Simulation summary

InGaZnO4 with an amorphous structure, O atom (bonded to 1 In, 1 Ga and 2 Zn; 3.48 Å from the defect) at an O vacancy holding one H (charge +1; as H on metal; the missing O was bonded to 1 In and 3 Zn; nearest metals Zn at 1.9 Å, Zn at 2.0 Å, In at 2.0 Å, Zn at 2.8 Å and Zn at 3.3 Å); LAK on r2SCAN geometries (remark: such values missed their lab check; a learned potential made the glass; includes a lasting rearrangement of the glass); ¹⁷O NMR quadrupolar coupling parameter C_Q: -2.69 MHz